Task: estimate the HSE06@PBE result for a 2D sheet of ordered GaTe0.5Se0.5 (two monolayers in the same orientation, tellurium above gallium) (remark: doubtful).
Answer: ionization potential 5.85 eV